At the r2SCAN+rVV10 level, the reaction O-H* + RuCpEt(CO)2 → O-RuEt(CO)2* + CpH (RuCpEt(CO)2 = dicarbonyl(cyclopentadienyl)(ethyl)ruthenium) on Cu₂O(100) with 5.6×10¹⁴ cm⁻² bridging OH (copper native oxide model) (1.43 nm² cell) shows a ZPE correction to the transition-state energy, relative to the separated reactants of -0.12 eV.

At the r2SCAN+rVV10 level, the reaction Si-O + HF → Si-F + H-O of one molecule with one Si-O bond in amorphous Si₄₀O₄₀N₁₈C₁₀H₁₄ cell representing SiOCN with 11 at.% H (at one 1.65 Å bond picked for a low transition state, with the attacked Si bonded to 1 O, 2 N and 1 C, and the leaving O to 2 Si at an angle of 121° to the bond) (remark: the glass is a bond-switching model; the highest of 2 saddles) shows a zero-point energy correction to the transition-state energy relative to the free gas and the empty glass of 0.00 eV.

At the r2SCAN+rVV10 level, the reaction Si-N + H2S → Si-SH + H-N of one molecule with one Si-N bond in a-SiN:H ([H] = 20 at.%, cell composition Si₄₄N₆₂H₂₆) (at one 1.75 Å bond picked as typical, with the attacked Si bonded to 4 N, and the leaving N to 3 Si at angles of 112° and 124° to the bond) (remark: the glass is a bond-switching model; other bonds change too; the attacked bond doesn't fully break) shows a zero-point energy correction to the transition-state energy relative to the free gas and the empty glass of 0.07 eV and a zero-point vibrational energy correction to the reaction energy (isolated molecule and bare glass as reactants) of 0.21 eV.

At the r2SCAN+rVV10 level, the reaction Si-O + NH3 → Si-NH2 + H-O of one molecule with one Si-O bond in SiO₂ glass with six Si atoms per OH group (represented by Si₃₆O₇₅H₆) (at one 1.62 Å bond picked for a low product, with the attacked Si bonded to 4 O, and the leaving O to 2 Si at an angle of 152° to the bond) (remark: the glass is a bond-switching model; rough, as the saddle's unstable mode wasn't resolved) shows a zero-point energy correction to the transition-state energy relative to the free gas and the empty glass of 0.12 eV.

At the r2SCAN+rVV10 level, the reaction Al-O + H2S → Al-SH + H-O of one molecule with one Al-O bond in amorphous-phase Al₂O₃ (at one 1.82 Å bond picked as typical, with the attacked Al bonded to 5 O, and the leaving O to 3 Al at angles of 118° and 132° to the bond) (remark: a learned potential made the glass; other bonds change too; the attacked bond doesn't fully break; includes a lasting rearrangement of the glass) shows a zero-point energy correction to the transition-state energy relative to the free gas and the empty glass of 0.08 eV and a zero-point vibrational energy correction to the reaction energy (isolated molecule and bare glass as reactants) of 0.19 eV.

According to r2SCAN+rVV10, the reaction Si-H + HF → Si-F + H2 of one molecule with one Si-H bond in a-Si:H with 10 at.% H (H₁₂Si₁₀₈ model) (at one 1.49 Å bond picked for a low transition state, with the attacked Si bonded to H at 1.49, H at 1.49, Si at 2.30 and Si at 2.30 Å, and the leaving H to Si at 1.49 Å, the 1st of 2 such) (remark: a learned potential made the glass; other bonds change too; some cells of the glass have a lower form; the highest of 2 saddles) has a zero-point energy correction to the transition-state energy relative to the free gas and the empty glass of -0.02 eV.

At the r2SCAN+rVV10 level, the reaction Si-O + HBr → Si-Br + H-O of one molecule with one Si-O bond in CH₂-bridged OSG (SiCOH) with CH₂ at 25% of the bridging sites (modeled as Si₃₂C₁₆O₄₈H₃₂) (at one 1.6 Å bond picked as typical, with the attacked Si bonded to 4 O, and the leaving O to 2 Si at an angle of 158° to the bond) (remark: the glass is a bond-switching model; the attacked bond doesn't fully break) shows a zero-point energy correction to the transition-state energy relative to the free gas and the empty glass of 0.13 eV and a zero-point vibrational energy correction to the reaction energy (isolated molecule and bare glass as reactants) of 0.14 eV.

At the r2SCAN+rVV10 level, the reaction La-O + H2O → La-OH + H-O of one molecule with one La-O bond in amorphous-phase La₂Si₂O₇ (at one 2.75 Å bond picked for a low transition state, with the attacked La bonded to 8 O, and the leaving O to 1 Si and 2 La at angles of 92° and 98° to the bond) (remark: a learned potential made the glass; other bonds change too; rough, as the saddle's unstable mode wasn't resolved; the attacked bond doesn't fully break; the product is barely a minimum) shows a zero-point energy correction to the transition-state energy relative to the free gas and the empty glass of 0.02 eV.

According to r2SCAN+rVV10, the reaction Si-O + H2O → Si-OH + H-O of one molecule with one Si-O bond in borosilicate glass with four B to 15 Si (modelled as Si30B8O72) (at one 1.62 Å bond picked as typical, with the attacked Si bonded to 4 O, and the leaving O to 2 Si at an angle of 136° to the bond) (remark: the glass is a bond-switching model; the highest of 2 saddles; rough, as the saddle's unstable mode wasn't resolved) has a zero-point energy correction to the transition-state energy relative to the free gas and the empty glass of 0.08 eV.

At the r2SCAN+rVV10 level, the reaction Nb-O + H2O → Nb-OH + H-O of one molecule with one Nb-O bond in amorphous-phase Nb₂O₅ (at one 2 Å bond picked as typical, with the attacked Nb bonded to 6 O, and the leaving O to 2 Nb at an angle of 163° to the bond) (remark: a learned potential made the glass; other bonds change too; rough, as the saddle's unstable mode wasn't resolved; the attacked bond doesn't fully break) shows a zero-point energy correction to the transition-state energy relative to the free gas and the empty glass of 0.08 eV.

At the r2SCAN+rVV10 level, the reaction Si-O + HF → Si-F + H-O of one molecule with one Si-O bond in amorphous-phase Si₂N₂O (at one 1.64 Å bond picked as typical, with the attacked Si bonded to 1 O and 3 N, and the leaving O to 2 Si at an angle of 114° to the bond) (remark: a learned potential made the glass; the attacked bond doesn't fully break) shows a zero-point energy correction to the transition-state energy relative to the free gas and the empty glass of 0.04 eV and a zero-point vibrational energy correction to the reaction energy (isolated molecule and bare glass as reactants) of 0.06 eV.

At the r2SCAN+rVV10 level, the reaction Si-O + H2S → Si-SH + H-O of one molecule with one Si-O bond in organosilica glass (SiCOH) with Si:CH3 = 3:2 (model composition Si₂₇C₁₈O₄₅H₅₄) (at one 1.64 Å bond picked for a low product, with the attacked Si bonded to 3 O and 1 C, and the leaving O to 2 Si at an angle of 134° to the bond) (remark: the glass is a bond-switching model; rough, as the saddle's unstable mode wasn't resolved; includes a lasting rearrangement of the glass) shows a zero-point energy correction to the transition-state energy relative to the free gas and the empty glass of 0.04 eV.

At the r2SCAN+rVV10 level, the reaction Si-N + H2O → Si-OH + H-N of one molecule with one Si-N bond in amorphous SiBCN with 8% H (modelled as Si28B24N54C8H10) (at one 1.74 Å bond picked as typical, with the attacked Si bonded to 4 N, and the leaving N to 1 B and 2 Si at angles of 116° and 121° to the bond) (remark: the glass is a bond-switching model; other bonds change too; this glass's gap and easiest reactions may be those of defects; the attacked bond doesn't fully break) shows a zero-point energy correction to the transition-state energy relative to the free gas and the empty glass of -0.01 eV and a zero-point vibrational energy correction to the reaction energy (isolated molecule and bare glass as reactants) of 0.13 eV.

According to r2SCAN+rVV10, the reaction Si-C + HCl → Si-Cl + H-C of one molecule with one Si-C bond in hydrogenated amorphous silicon carbonitride (SiCN:H) with 39% H (modelled as Si36N22C28H54) (at one 1.87 Å bond picked as typical, with the attacked Si bonded to 1 N and 3 C, and the leaving C to 2 H and 2 Si at angles of 105°, 113° and 117° to the bond) (remark: the glass is a bond-switching model; the highest of 2 saddles) has a zero-point energy correction to the transition-state energy relative to the free gas and the empty glass of 0.10 eV.

According to r2SCAN+rVV10, the reaction P-O + NH3 → P-NH2 + H-O of one molecule with one P-O bond in Si₂₈B₆P₄O₇₅ model of BPSG with three B and two P for every 14 Si (at one 1.56 Å bond picked for a low transition state, with the attacked P bonded to 4 O, and the leaving O to 1 B and 1 P at an angle of 110° to the bond) (remark: the glass is a bond-switching model; other bonds change too; the highest of 2 saddles; includes a lasting rearrangement of the glass) has a zero-point energy correction to the transition-state energy relative to the free gas and the empty glass of -0.02 eV.

According to r2SCAN+rVV10, the etch step (*Si)SiCl3 + Cl(g) → *Si• + SiCl4(g) (Cl• breaking the last Si-Si back bond; once the site has reacted with 2 Cl2) on mono-Cl-terminated Si(100)-(2×1) (one Cl bonded to each dimer atom) (1.18 nm² cell) (remark: includes the strain of a crowded layer; without the halogen atom's spin-orbit coupling) has a ZPE correction to the transition-state energy (vs. separated reactants) of 0.00 eV, a change in zero-point energy on adsorption, before reaction of 0.01 eV and a ZPVE correction to ΔE_rxn (separated products relative to separated reactants) of 0.02 eV.